First-principles data

When CrVF5 [C2/c] is calculated with r2SCAN, the largest atomic moment is 3.02 μB, the magnetisation is 0.00 T and the lead of parallel spins over the best other order is -2 meV per magnetic atom. As measured, CrVF5 (C2/c) has a saturation moment per atom of 0.123 μB. We ran PBE on ScLaSrO$_{4}$ [Aem2] (NM calculation) and found that its density is 5.31 g/cm³ and its cohesive energy is 6.48 eV/atom. We ran PBEsol+U+V on Ac2CuTcO6 [P21/c] (element: Tc) and found that its mean U by linear response is 4.77 eV, its mean V to the ligands by linear response is 0.96 eV and its d share of the valence-band top by PBEsol+U+V is 24 %. When Fe$_{3}$O$_{6}$B [P6$_{3}$/m] is calculated with HSE06, the calculated band gap is 3.84 eV. We ran r²SCAN+rVV10 on Ba$_{2}$NaNCl$_{2}$ [P6$_{3}$/mmc] and found that its net magnetic moment is 0.00 μB per atom. When KBaYB$_{2}$O$_{6}$ [R3m] is calculated with r2SCAN, the net magnetic moment is 0.00 μB per atom. We ran r²SCAN+U on Cr$_{7}$O$_{12}$ [P1] and found that its volume is 9.9 Å³ per atom. When Na2MgSi [P63/mmc] (pair: Mg Na) is calculated with PET-MAD scaled to r²SCAN, in a cluster expansion on structures that the potential relaxed and DFT didn't, the disordering temperature by a learned potential's cluster expansion, scaled to DFT is 1829 K, the share of antisites at 1000 K by a learned potential's cluster expansion, scaled to DFT is 6.2 % and the ordering energy by a learned potential's cluster expansion, scaled to DFT is 90 meV per atom. When Tl2Ba2W3O12 [P1] is calculated with PBEsol, the calculated band gap is 3.91 eV. We ran r²SCAN+rVV10 on BeK$_{4}$P$_{2}$ [R-3m] and found that its density is 1.71 g/cm³, its energy above competing phases is -55 meV/atom and its cohesive energy is 2.61 eV/atom. We ran r2SCAN on SnIn$_{8}$Cu [P4/mmm] and found that its net magnetic moment is 0.00 μB per atom. When HoLiO$_{2}$ [P2$_{1}$/c] is calculated with HSE06, the volume is 12.7 Å³ per atom. When 1T-ZrS$_{2}$ [P-3m1] is calculated with r²SCAN+D4, the density is 3.71 g/cm³ and the energy above competing phases is -57 meV/atom. In the lab, it shows a density of 3.82 g/cm³ (pycnometry). We ran r2SCAN on Cu$_{2}$LaRbO$_{4}$ [P4/mmm] and found that its density is 5.88 g/cm³, its energy above competing phases is 26 meV/atom and its cohesive energy is 4.79 eV/atom. We ran PBE on LiB$_{2}$H$_{7}$ [Fdd2] and found that its volume is 12.4 Å³ per atom. We ran r2SCAN on ScSmSb [I4/mmm] and found that its formation energy is -1.01 eV per atom.